Simulation summary

Within HSEsol, a freestanding sheet of In₂S₃ is found to have a calculated lowest direct band-gap energy E_dir of 1.979 eV.
Within rev-vdW-DF2, a freestanding sheet of ZrS₂ (two layers, parallel, S over a deeper S) is found to have a calculated lowest direct band-gap energy E_dir of 1.612 eV.
A freestanding sheet of ZrAsBr (two layers, parallel, As over As) was studied in PBE+D3(BJ), where its calculated lowest direct band-gap energy E_dir equals 1.085 eV.
A sheet of HfS2 (two layers, turned 180°, S over Hf) was studied in HSE06@PBE, where its calculated lowest direct band-gap energy E_dir equals 3.080 eV.
Within PBE+D3(BJ), a freestanding sheet of Cd₂AsI (two layers, turned 180°, I over a hollow) (remark: doubtful: the gap is so narrow that the bands may be crossed or inverted) is found to have a calculated lowest direct band-gap energy E_dir of 0.116 eV.
Within PBE+D3(BJ), a sheet of SnSSe (two layers, parallel, S over S) is found to have a calculated lowest direct band-gap energy E_dir of 1.196 eV.
A freestanding sheet of ordered InSe₀.₅S₀.₅ (two layers, turned 180°, Se over S) was studied in HSE06@PBE, where its calculated lowest direct band-gap energy E_dir equals 2.015 eV.
Within HSE03, a freestanding sheet of Sc₂CdSe₄ is found to have a calculated lowest direct band-gap energy E_dir of 1.999 eV.
A sheet of Al2TeSe (two layers, parallel, Se over Al) was studied in DFT (LDA), where its calculated lowest direct band-gap energy E_dir equals 1.718 eV.
Within r2SCAN+D3(BJ), a freestanding sheet of BiSbS₃ (two layers, parallel, S over Bi) is found to have a calculated lowest direct band-gap energy E_dir of 0.886 eV.
A freestanding sheet of GeC was studied in DFT-PBE, where its calculated lowest direct band-gap energy E_dir equals 2.138 eV.
A freestanding sheet of ordered AlSe₀.₅S₀.₅ (two layers, turned 180°, Se over S) was studied in DFT-PBE, where its calculated lowest direct band-gap energy E_dir equals 2.508 eV.
Within TPSS, a freestanding sheet of Bi₂Se₃ (two layers, turned 180°, Se over Bi) is found to have a calculated lowest direct band-gap energy E_dir of 0.615 eV.
Within DFT (LDA), a freestanding sheet of WSSe (two layers, parallel, S over Se) is found to have a calculated lowest direct band-gap energy E_dir of 1.183 eV.
A freestanding sheet of BiSbTe₃ (two layers, turned 180°, Te over Te) was studied in hybrid DFT (HSE06), where its calculated lowest direct band-gap energy E_dir equals 1.147 eV.
A freestanding sheet of ordered In₀.₅Ga₀.₅S (two layers, turned 180°, S over Ga) was studied in HSE06+D3(BJ), where its calculated lowest direct band-gap energy E_dir equals 2.284 eV.